Simulation summary

With RPBE on rescaled PBEsol geometries, we obtain for adsorbed atomic H on the (111) surface of Cu (space group Fm-3m) (unreconstructed, with the A step (close-packed, with a square microfacet), on the vicinal (557) surface with terraces 12.4 Å wide, one H per 7.6 Å of step, with H at the step, in an fcc hollow, bonded to 1 Cu of the step's edge and 2 Cu of the terrace) (remark: not checked against measurements) an energy relative to the most stable terrace site of 0.01 eV.